DFT results

Crystal & Space group & Case & Theory & Remark & Result \\
\hline
HfZrO4 & Pc & Sc on Hf's site next to interstitial H, polar orthorhombic phase, Hf and Zr in alternate (001) planes, charge -1, spin 1/2, about C1 symmetry, nucleus: O with 2 Hf at 2.11 to 2.27 Å and 2 Zr at 2.14 to 2.23 Å, 2.23 Å from the atom with the most spin & DD-PBE0 on HSE06 geometries & this charge is never the stable one; the sign means little, as η is near 1 & quadrupole coupling eQVzz/h of ¹⁷O -1.14 MHz \\
corundum (aluminum(III) oxide) & - & interstitial silver, charge +2, spin 1/2, about Ci symmetry, nucleus: O with 4 Al at 1.89 to 2.13 Å and 1 Ag at 2.18 Å, 2.18 Å from the atom with the most spin, mean of 2 alike & r2SCAN on HSE06 geometries & - & quadrupole coupling eQVzz/h of ¹⁷O 1.98 MHz; net spin on the atom (in its Voronoi cell) -0.008 electrons \\
alpha-quartz silicon(IV) oxide & P3$_2$21, No. 154 & cadmium-on-silicon substitution, charge +1, spin 3/2, about C1 symmetry, nucleus: O with 2 Si at 1.61 to 1.63 Å, 5.04 Å from the atom with the most spin & r2SCAN on HSE06 geometries & a lower, rearranged state exists & quadrupole coupling eQVzz/h of ¹⁷O -4.63 MHz; net spin on the atom (in its Voronoi cell) 0.120 electrons \\
monoclinic HfO2 & P21/c & C on O's site next to Ta on Hf's site, charge +2, spin 1/2, on the O site with 3 Hf at a mean 2.08 Å, about C1 symmetry, nucleus: O with 1 Ta at 2.01 Å and 2 Hf at 2.11 to 2.20 Å, 2.6 Å from the atom with the most spin & r2SCAN on HSE06 geometries & - & quadrupole coupling eQVzz/h of ¹⁷O -1.84 MHz; net spin on the atom (in its Voronoi cell) 0.059 electrons \\
monoclinic ZrO2 & P21/c & Ga on Zr's site next to a vacancy of O, charge 0, spin 1/2, on the O site with 3 Zr at a mean 2.09 Å, about C1 symmetry, nucleus: O with 4 Zr at 2.11 to 2.28 Å, 4.97 Å from the atom with the most spin & r2SCAN on HSE06 geometries & this charge is never the stable one & quadrupole coupling eQVzz/h of ¹⁷O -0.72 MHz; net spin on the atom (in its Voronoi cell) 0.008 electrons \\
rutile germanium(IV) oxide & - & pair made of an aluminum-on-germanium substitution and an aluminum-on-germanium substitution, charge 0, spin 1, about Cs symmetry, nucleus: O with 1 Al at 1.98 Å and 2 Ge at 1.98 to 2.04 Å, 2.86 Å from the atom with the most spin & r2SCAN on HSE06 geometries & - & quadrupole coupling eQVzz/h of ¹⁷O -5.34 MHz; net spin on the atom (in its Voronoi cell) 0.546 electrons \\
anatase titanium(IV) oxide & - & pair made of a nitrogen-on-oxygen substitution and an yttrium-on-titanium substitution, charge -1, spin 1/2, about C2v symmetry, nucleus: O with 3 Ti at 1.92 to 1.99 Å, 2.7 Å from the atom with the most spin, mean of 4 alike & r2SCAN on HSE06 geometries & this charge is never the stable one & quadrupole coupling eQVzz/h of ¹⁷O -0.78 MHz; net spin on the atom (in its Voronoi cell) 0.044 electrons \\
beta-gallium sesquioxide & C2/m, No. 12 & pair made of a lithium-on-gallium substitution and a silicon-on-gallium substitution, charge 0, spin 1/2, on the Ga site with 4 O at a mean 1.84 Å and the Ga site with 4 O at a mean 1.84 Å, about C1 symmetry, nucleus: O with 3 Ga at 1.85 to 1.99 Å, 2.53 Å from the atom with the most spin & r2SCAN on HSE06 geometries & - & quadrupole coupling eQVzz/h of ¹⁷O 3.22 MHz; net spin on the atom (in its Voronoi cell) 0.142 electrons \\
hafnium(IV) silicate (HfSiO$_4$) & I4$_1$/amd, No. 141 & pair made of a silicon-on-hafnium antisite defect and a silicon-on-hafnium antisite defect, charge +2, spin 1, about C1 symmetry, nucleus: O with 1 Si at 1.63 Å and 2 Hf at 2.12 to 2.33 Å, 4.45 Å from the atom with the most spin & r2SCAN on HSE06 geometries & - & quadrupole coupling eQVzz/h of ¹⁷O -2.35 MHz; net spin on the atom (in its Voronoi cell) 0.070 electrons \\